Simulation summary

TiMnSb (Pnma), (001) surface, 11.7 Å film / BLYP (remark: doubtful) / E_vac − EF 3.6 eV
HgPbO3 (R-3), neutral Hg vacancy, 40-atom cell / r2SCAN / average nearest-neighbor outward relaxation at the defect site 0.129 Å / maximum host-atom displacement 0.217 Å